Calculated properties

Q: What does GGA-PBEsol give for ordered GaP<sub>0.75</sub>As<sub>0.25</sub> (space group P3m1, trigonal) (-0.5% (11-20) biaxial strain) (remark: doubtful)?
A: The orientationally averaged electronic relative permittivity ε<sub>r</sub>,∞ is 10.89 and the isotropically averaged refractive index n(λ → ∞) is 3.299.